First-principles data

Formula, Method, Remark, "Diffusion activation energy Q, including any defect formation [eV]"
F diffusion in fcc Ir (bulk), PBEsol, the same calculation in r2SCAN missed its lab check, 3.27